First-principles data

When Hg5S3Te2 (space group I-4m2) is calculated with DFT-PBEsol (remark: without LO-TO splitting), the highest-frequency Γ mode without LO–TO splitting is 247 cm-1.